BaGa4Al3 [P4/mmm], Hg substituting for Al (8-fold site), 1 in 12 / DFT-LDA / density of states within about 0.4 eV of the Fermi level: 0.306 states/eV per atom
Al3CuNiPt3 [R3] / DFT-LDA / density of states within about 0.4 eV of the Fermi level: 0.424 states/eV per atom
WNi9Sn2 [P4/mmm], Zn substituting for Sn, 1 in 8 / HSE06 hybrid DFT / density of states within about 0.4 eV of the Fermi level: 0.506 states/eV per atom
rock-salt gallium(II) telluride, Al_Ga center, 1 in every 27 substituted / DFT (PBEsol) (remark: doubtful) / density of states within about 0.4 eV of the Fermi level: 0.446 states/eV per atom
MgTi2C [R3m] / AM05 / density of states within about 0.4 eV of the Fermi level: 0.765 states/eV per atom
BiSc4Te2Se [P2/m], B_i^{×} center, 32-atom supercell / r2SCAN+SOC / density of states within about 0.4 eV of the Fermi level: 0.562 states/eV per atom
AlB2-type scandium diboride, P_B center, 1 in every 16 substituted / SOGGA11 / density of states within about 0.4 eV of the Fermi level: 0.296 states/eV per atom
TaRh2Ni [P4/mmm], neutral Ni vacancy, 32-atom cell / HISS / density of states within about 0.4 eV of the Fermi level: 0.508 states/eV per atom
Al3Pt2 [P-3m1], In_Pt center, x_In = 5.56% / HSE06 hybrid DFT / density of states within about 0.4 eV of the Fermi level: 0.127 states/eV per atom
CaZnSn [P63mc] / DFT (PBEsol) / density of states within about 0.4 eV of the Fermi level: 0.127 states/eV per atom
IrZr6Te2 [P31m] / DFT (PBEsol) / density of states within about 0.4 eV of the Fermi level: 0.705 states/eV per atom
Cu3Ni3Co11Fe [Cm], dopants close together / r2SCAN meta-GGA / density of states within about 0.4 eV of the Fermi level: 0.750 states/eV per atom / spin polarisation near the Fermi level: -63.76 % / net spin moment of the cell: 48.73 μB / largest spin moment on one atom: 2.898 μB / interaction energy of the pair (negative for attraction): -0.077 eV